Mn2CrBSi [I4/mcm] was studied in DFT (PBE), where its largest spin moment on one atom equals 1.400 μB. Within PET-MAD-S 1.6+D3(BJ) (machine-learned potential), Bi4AsTe4Cl [C2/m] ((100) plane strained biaxially by -3%, remaining dimensions unchanged) is found to have an energy relative to the unstrained cell of 16.06 meV/atom and a mean in-plane stress, positive in tension of -2.774 GPa. Ti2PbCaO6 [P4/mmm] was studied in RPBE, where its mean electron mass equals 0.66 m_e. HfZrSr2O6 [P4mm] (in the unit cell of Sr2ZrTiO6) was studied in DFT (PBEsol), where its mean distance to the nearest neighbour equals 2.131 Å and its mean distance from the Hf site to its 6 nearest neighbours equals 2.014 Å.